Task: estimate the r²SCAN+rVV10 shifted to the HSE06 gap result for tetragonal HgGe₂S₄ [I4/m, No. 87].
Answer: refractive index at 589 nm (E ⊥ c) 2.40 and refractive index along the c axis at 589 nm 2.78

Task: estimate the r²SCAN+rVV10 shifted to the HSE06 gap result for monoclinic C₁₀H₁₂N₆O [C2/c, No. 15].
Answer: n(589 nm) at 8° from c 1.51, index of refraction along b at a wavelength of 589 nm 1.97 and refractive index at 589 nm nearly normal to the bc plane 2.19

Q: What does r²SCAN+rVV10 shifted to the HSE06 gap give for monoclinic TcBaBr₆ [C2/m, No. 12]?
A: The n(589 nm) at 28° from c is 2.48, the index of refraction along b at a wavelength of 589 nm is 2.48 and the refractive index n at 47° from [100] (λ = 589 nm) is 2.55.

Task: estimate the r²SCAN+rVV10 shifted to the HSE06 gap result for Tl3Pr2TmTe6 [C2/m].
Answer: index of refraction along b at a wavelength of 589 nm 3.60, n(589 nm) at 28° from c 3.60 and refractive index n at 46° from [100] (λ = 589 nm) 3.62

In experiments on V2Ca3O8 (II, trigonal, R3c), the refractive index is 1.8437 (at 1529.53 nm, in the basal plane, 295 K) and the refractive index is 1.8084 (at 2720 nm, along c, 295 K).
Task: estimate the r²SCAN shifted to the HSE06 gap result for rhombohedral V₂Ca₃O₈ [R3̄m, No. 166].
Answer: refractive index at 589 nm (E ⊥ c) 2.03 and refractive index along the c axis at 589 nm 2.06

Q: What does r²SCAN shifted to the HSE06 gap give for TiSnGeO6 [P-31c]?
A: The refractive index at 589 nm (E ⊥ c) is 2.20 and the refractive index along the c axis at 589 nm is 2.09.

Q: What does r²SCAN+rVV10 shifted to the HSE06 gap give for rhombohedral Dy₃CeK₃Se₈ [R3̄m, No. 166]?
A: The refractive index at 589 nm (E ⊥ c) is 2.66 and the refractive index along the c axis at 589 nm is 2.27.

Task: estimate the r²SCAN+U+rVV10 shifted to the HSE06 gap result for monoclinic FeAgRbCl₅ [C2/c, No. 15].
Answer: n(589 nm) at 10° from c 1.52, refractive index n at 34° from [100] (λ = 589 nm) 2.21 and 589 nm refractive index along an indicatrix axis inclined at 14° to b 2.32